DFT results

Re3Fe4Pd in P-6m2, hexagonal | r2SCAN meta-GGA | formation energy 0.19 eV/atom
LiVCo2 in Fm-3m | r2SCAN meta-GGA | bulk modulus 129 GPa
MgNb in P4/nmm, tetragonal | r2SCAN meta-GGA | formation energy 0.02 eV/atom
Mn7Al19 in P-3m1 | r2SCAN meta-GGA | formation energy -0.20 eV/atom
TiSeF8 in Pna21, orthorhombic | r²SCAN+rVV10 | formation energy -2.75 eV/atom
FeInO3 in R3m, rhombohedral | HSE06 hybrid DFT | calculated band gap 3.00 eV
Th3P2N2 in I213 | r2SCAN meta-GGA | calculated band gap 0.00 eV
silicon tetraiodide (SiI4) in I-42m, tetragonal | r2SCAN meta-GGA | density 3.69 g/cm³ | energy above competing phases -89 meV/atom | cohesive energy 2.37 eV/atom [experiment: SiI4 (Pa-3): cohesive energy 2.18 eV per atom (heats of formation); SiI4 (cubic, Pa-3): density 4.198 g/cm³]
Ti4N in Cmmm, orthorhombic | r2SCAN meta-GGA | magnetic moment 0.00 μB/atom
HfSnSe4 in C2/m | the learned potential PET-MAD, at its own relaxed structure and not DFT's | volume in a learned potential, at its own relaxed structure 26.21 Å³ per atom | formation energy in a learned potential, at its own relaxed structures -0.728 eV per atom | energy above rivals in a learned potential, at its own relaxed structures 253 meV per atom
Li2Co(PO4)F in Pnma | r²SCAN+U | density 3.44 g/cm³ | energy above competing phases -1 meV/atom
CaCrO3 in Pnma | r2SCAN meta-GGA | volume 10.4 Å³/atom
FeZnP2 in P63/mmc, hexagonal | r2SCAN meta-GGA | density 5.04 g/cm³ | energy above competing phases 288 meV/atom | cohesive energy 3.31 eV/atom | states at Fermi level 0.33 per eV per atom
Pd8InBi2 in Immm, orthorhombic | PBEsol+DMFT at 600 K with a fixed double counting | magnetic ions' share of the states at the poorer edge of the gap by DMFT, taken as 0 if there is no gap or a wide band sets it 0.00 %
Ni3SnO5 in Pca21 | r²SCAN+U+rVV10 | density 6.84 g/cm³ | energy above competing phases 37 meV/atom
La4O5 in P2/m, monoclinic | r2SCAN meta-GGA | magnetic moment 0.00 μB/atom